DFT results

| Formula | Symmetry | Case | Theory | Remark | Result |
|---|---|---|---|---|---|
| diamond (C) | - | chlorine at an interstitial site, net charge -1 per defect, number density 1 x 10^20/cm^3, scattering by free charge carriers excluded | r2SCAN + T-matrix and Boltzmann transport | this method missed its lab check on dopants that give free carriers | κ_lat at 300 K with defect-induced IFC changes alone (defect mass set to zero) 873 W m-1 K-1 |
| w-AlN | - | zinc replacing aluminum, direction-averaged, q = -1, n_def = 1e20 cm⁻³, carrier-phonon scattering not included | HSE06 (partly with r2SCAN force constants) + T-matrix and Boltzmann transport | the same calculation in r2SCAN missed its lab check on dopants that give free carriers; the defect's scattering is probably a little low | lattice thermal conductivity at 300 K with defect scattering from force-constant changes only 250 W m-1 K-1 |
| zinc-blende GeSi | - | iron replacing germanium, ordered cell, 1 × 10²⁰ defects per cm³, each with charge -1 and 1 unpaired spin, no phonon scattering by free carriers | r2SCAN + T-matrix and Boltzmann transport | this method missed its lab check on dopants that give free carriers; leaves out scattering by the defect's spin or reorientation; rough, as its electronic state depends on the k-points; the real, disordered material conducts heat much less well | 300 K lattice thermal conductivity with phonon MFPs boundary-limited to 20 nm 7.86 W m-1 K-1; 300 K lattice thermal conductivity with phonon MFPs boundary-limited to 100 nm 15.6 W m-1 K-1; 300 K lattice thermal conductivity with phonon MFPs boundary-limited to 1000 nm 22.5 W m-1 K-1 |
| 4H-SiC | - | nickel replacing carbon, 4H polytype, C k site, charge state +2, off-site Ni resembling an interstitial-vacancy pair, free-carrier scattering neglected, defect concentration 1×10²⁰ cm⁻³, directionally averaged | r2SCAN + T-matrix and Boltzmann transport | this method missed its lab check on dopants that give free carriers; the defect's scattering is probably a little low | lattice thermal conductivity at 300 K with defect scattering from force-constant changes only 163 W m-1 K-1 |
| α-Al2O3 | R-3c | W on Al's site, neutral, 3 unpaired electrons, averaged over directions | HSE06 (partly with r2SCAN force constants) + T-matrix and Boltzmann transport | the same calculation in r2SCAN missed its lab check; leaves out scattering by the defect's spin or reorientation; may not be converged in the phonon mesh | lattice thermal conductivity at 300 K for a defect concentration of 1 × 10¹⁷ cm⁻³ 37.3 W m-1 K-1; phonon heat conductivity for 1 × 10¹⁸ defects per cubic centimetre at 300 K 37.0 W m-1 K-1; lattice thermal conductivity κl (300 K, 1e19 defects/cm³) 34.4 W m-1 K-1; phonon thermal conductivity at 300 K and a defect density of 1 × 10²⁰ cm⁻³ 24.7 W m-1 K-1; phonon thermal conductivity at 300 K and a defect density of 1 × 10²¹ cm⁻³ 10.7 W m-1 K-1 |
| ZnInGaO4 | R3m | arsenic replacing gallium, ordered structure, charge state +2, phonon-carrier scattering neglected, defect concentration 1×10²⁰ cm⁻³, directionally averaged | r2SCAN + T-matrix and Boltzmann transport | this method missed its lab check on dopants that give free carriers; the real, disordered material conducts heat much less well | lattice thermal conductivity at 300 K with defect scattering from the mass difference only 24.8 W m-1 K-1 |
| zinc-blende AlSb | - | nickel at an interstitial site, electrically neutral | r2SCAN + T-matrix and Boltzmann transport | this method missed its lab check | lattice thermal conductivity at 300 K for a defect concentration of 1 × 10¹⁷ cm⁻³ 62.7 W m-1 K-1; phonon heat conductivity for 1 × 10¹⁸ defects per cubic centimetre at 300 K 61.5 W m-1 K-1; lattice thermal conductivity κl (300 K, 1e19 defects/cm³) 52.5 W m-1 K-1; phonon thermal conductivity at 300 K and a defect density of 1 × 10²⁰ cm⁻³ 28.6 W m-1 K-1; phonon thermal conductivity at 300 K and a defect density of 1 × 10²¹ cm⁻³ 11.3 W m-1 K-1 |
| diamond cubic Si | Fd-3m | hydrogen at a substitutional site, relaxed off-site H, interstitial–vacancy-like configuration, defect charge +1, excluding scattering by free electrons and holes | r2SCAN + T-matrix and Boltzmann transport | this method missed its lab check on dopants that give free carriers; rough, as it's largely extrapolated to long waves; rough, as an atom is too loosely held to be harmonic | phonon thermal conductivity at 300 K and a defect density of 1 × 10²¹ cm⁻³ 13.8 W m-1 K-1 |
| bixbyite In2O3 | Ia-3 | hydrogen at an interstitial site, net charge +1 per defect, number density 1 x 10^20/cm^3, scattering by free charge carriers excluded | r2SCAN + T-matrix and Boltzmann transport | this method missed its lab check on dopants that give free carriers; the defect's scattering is probably a little low | 300 K lattice thermal conductivity with phonon MFPs boundary-limited to 20 nm 3.65 W m-1 K-1; 300 K lattice thermal conductivity with phonon MFPs boundary-limited to 100 nm 6.08 W m-1 K-1; 300 K lattice thermal conductivity with phonon MFPs boundary-limited to 1000 nm 10.2 W m-1 K-1 |
| monoclinic HfO2 | P21/c | titanium replacing hafnium, defect charge q = 0, n_def = 1 × 10^20 cm^-3, orientation-averaged | r2SCAN + T-matrix and Boltzmann transport | this method missed its lab check; the host's anharmonic force constants fit less well than usual | 300 K lattice thermal conductivity with phonon MFPs boundary-limited to 20 nm 5.09 W m-1 K-1; 300 K lattice thermal conductivity with phonon MFPs boundary-limited to 100 nm 7.86 W m-1 K-1; 300 K lattice thermal conductivity with phonon MFPs boundary-limited to 1000 nm 10.9 W m-1 K-1 |
| α-Ge | - | lithium at a substitutional site, relaxed off-site Li, interstitial–vacancy-like configuration, defect charge -3, excluding scattering by free electrons and holes | PBEsol (partly with r2SCAN force constants) + T-matrix and Boltzmann transport | the same calculation in r2SCAN missed its lab check on dopants that give free carriers; rough, as its electronic state depends on the k-points; the host's gap nearly or wholly closes in this functional; rough, as a distortion around the defect is nearly unstable; the force constants are rough; sensitive to a small gap between the defect's levels | lattice thermal conductivity at 300 K for a defect concentration of 1 × 10¹⁷ cm⁻³ 49.7 W m-1 K-1; phonon heat conductivity for 1 × 10¹⁸ defects per cubic centimetre at 300 K 48.0 W m-1 K-1; lattice thermal conductivity κl (300 K, 1e19 defects/cm³) 37.9 W m-1 K-1; phonon thermal conductivity at 300 K and a defect density of 1 × 10²⁰ cm⁻³ 17.9 W m-1 K-1 |
| β-Ga2O3 | C2/m | tantalum replacing gallium, 1×10²⁰ defects per cm³ on octahedral gallium sites, each of charge +2, ignoring scattering by free electrons and holes, mean over crystal directions | HSE06 (partly with r2SCAN force constants) + T-matrix and Boltzmann transport | the same calculation in r2SCAN missed its lab check on dopants that give free carriers | lattice thermal conductivity at 300 K with defect scattering from the mass difference only 14.0 W m-1 K-1 |
| wurtzite GaN | P63mc | interstitial O, charge +1, 1 unpaired electron, no free-carrier scattering, 1e20 defects/cm³, averaged over directions | PBEsol (partly with r2SCAN force constants) + T-matrix and Boltzmann transport | the same calculation in r2SCAN missed its lab check on dopants that give free carriers; the defect's scattering is probably a little low; leaves out scattering by the defect's spin or reorientation; from a small supercell, whose images affect the defect strongly | 300 K lattice thermal conductivity with phonon MFPs boundary-limited to 20 nm 16.0 W m-1 K-1; 300 K lattice thermal conductivity with phonon MFPs boundary-limited to 100 nm 35.0 W m-1 K-1; 300 K lattice thermal conductivity with phonon MFPs boundary-limited to 1000 nm 67.1 W m-1 K-1 |
| rock-salt MgO | - | selenium replacing oxygen, neutral charge state, defect density 1×10²⁰ cm⁻³ | PBEsol (partly with r2SCAN force constants) + T-matrix and Boltzmann transport | the same calculation in r2SCAN missed its lab check | lattice thermal conductivity at 300 K with defect scattering from the mass difference only 45.1 W m-1 K-1; lattice thermal conductivity at 300 K with defect scattering from force-constant changes only 38.4 W m-1 K-1 |
| cubic GaAs | - | tungsten at an interstitial site, neutral charge state, defect density 1×10²⁰ cm⁻³ | PBEsol (partly with r2SCAN force constants) + T-matrix and Boltzmann transport | the same calculation in r2SCAN missed its lab check; from a small supercell, whose images affect the defect strongly; the force constants are rough | 300 K lattice thermal conductivity with phonon MFPs boundary-limited to 20 nm 3.97 W m-1 K-1; 300 K lattice thermal conductivity with phonon MFPs boundary-limited to 100 nm 6.49 W m-1 K-1; 300 K lattice thermal conductivity with phonon MFPs boundary-limited to 1000 nm 9.94 W m-1 K-1 |